{"compound": "interstitial O at the asymmetric 48.9° grain boundary (1 -4 0)/(-10 -2 7) (Σ51) in bcc Mo", "system": "site ranked 89 of 121 from the most stable by a learned potential, 0.81 solute atoms per nm²", "method": "r2SCAN meta-GGA", "shortest O-Mo contact [Å]": 1.93, "net Bader charge of the O solute atom [e]": -1.24, "volume of the Voronoi polyhedron around the O solute [Å^3]": 11.9}